r2SCAN predicts that MgFeRh4Ga2 (#123) has a reflectivity for light of wavelength 450 nm of 54 %, a reflectivity for light of wavelength 550 nm of 54 %, a reflectivity for light of wavelength 633 nm of 53 % and a reflectivity for light of wavelength 650 nm of 53 %.

r2SCAN gives LaMg4Pt (#51) a reflectivity for light of wavelength 450 nm of 60 %, a reflectivity for light of wavelength 550 nm of 60 %, a reflectivity for light of wavelength 633 nm of 68 % and a reflectivity for light of wavelength 650 nm of 68 %.

r2SCAN gives Ta3Fe2Ru (#123) a reflectivity for light of wavelength 450 nm of 52 %, a reflectivity for light of wavelength 550 nm of 54 %, a reflectivity for light of wavelength 633 nm of 55 % and a reflectivity for light of wavelength 650 nm of 55 %.

r2SCAN gives HfTaCu (#129) a reflectivity for light of wavelength 450 nm of 55 %, a reflectivity for light of wavelength 550 nm of 52 %, a reflectivity for light of wavelength 633 nm of 51 % and a reflectivity for light of wavelength 650 nm of 50 %.

r2SCAN predicts that Fe3Sn (I4/mmm) has a reflectivity for light of wavelength 450 nm of 50 %, a reflectivity for light of wavelength 550 nm of 48 %, a reflectivity for light of wavelength 633 nm of 53 % and a reflectivity for light of wavelength 650 nm of 55 %.

r2SCAN gives CaAuSn (Imm2) a reflectivity for light of wavelength 450 nm of 53 %, a reflectivity for light of wavelength 550 nm of 53 %, a reflectivity for light of wavelength 633 nm of 52 % and a reflectivity for light of wavelength 650 nm of 52 %.

r2SCAN gives Cu5Au7 (#12) a reflectivity for light of wavelength 450 nm of 53 %, a reflectivity for light of wavelength 550 nm of 63 %, a reflectivity for light of wavelength 633 nm of 70 % and a reflectivity for light of wavelength 650 nm of 73 %.

r2SCAN gives CaRu4Sn6 (#121) a reflectivity for light of wavelength 450 nm of 49 %, a reflectivity for light of wavelength 550 nm of 44 %, a reflectivity for light of wavelength 633 nm of 41 % and a reflectivity for light of wavelength 650 nm of 40 %.

r2SCAN predicts that Y6SnP3S2 (C2/m) has a reflectivity for light of wavelength 450 nm of 32 %, a reflectivity for light of wavelength 550 nm of 27 %, a reflectivity for light of wavelength 633 nm of 27 % and a reflectivity for light of wavelength 650 nm of 28 %.

r2SCAN predicts that SrNiAl9 (#194) has a reflectivity for light of wavelength 450 nm of 73 %, a reflectivity for light of wavelength 550 nm of 68 %, a reflectivity for light of wavelength 633 nm of 68 % and a reflectivity for light of wavelength 650 nm of 68 %.

r2SCAN predicts that ScGa (#221) has a reflectivity for light of wavelength 450 nm of 57 %, a reflectivity for light of wavelength 550 nm of 58 %, a reflectivity for light of wavelength 633 nm of 59 % and a reflectivity for light of wavelength 650 nm of 59 %.

r2SCAN gives BaCuZn (#187) a reflectivity for light of wavelength 450 nm of 55 %, a reflectivity for light of wavelength 550 nm of 64 %, a reflectivity for light of wavelength 633 nm of 70 % and a reflectivity for light of wavelength 650 nm of 70 %.

r2SCAN predicts that Ca3Pt4Ge4 (#71) has a reflectivity for light of wavelength 450 nm of 42 %, a reflectivity for light of wavelength 550 nm of 46 %, a reflectivity for light of wavelength 633 nm of 47 % and a reflectivity for light of wavelength 650 nm of 48 %.

r2SCAN gives ErFe6Ge6 (#191) a reflectivity for light of wavelength 450 nm of 46 %, a reflectivity for light of wavelength 550 nm of 50 %, a reflectivity for light of wavelength 633 nm of 52 % and a reflectivity for light of wavelength 650 nm of 52 %.

r2SCAN predicts that CaAuInAl (#38) has a reflectivity for light of wavelength 450 nm of 60 %, a reflectivity for light of wavelength 550 nm of 55 %, a reflectivity for light of wavelength 633 nm of 56 % and a reflectivity for light of wavelength 650 nm of 56 %.

r2SCAN gives Zr2PbC MAX phase a reflectivity for light of wavelength 450 nm of 47 %, a reflectivity for light of wavelength 550 nm of 52 %, a reflectivity for light of wavelength 633 nm of 49 % and a reflectivity for light of wavelength 650 nm of 49 %.